Crystal & Space group & Functional & Energy of mixing from SrInSn and SrAlSn in the P63/mmc structure [meV/atom] \\
\hline
ordered SrAl0.25In0.75Sn & P3m1, trigonal & r2SCAN & 6.406 \\